Formula & Symmetry & Method & Energy separation ΔE to the next valence band [eV] \\
\hline
GaS6Sc3 & No. 36 & DFT (r2SCAN) & 0.18 \\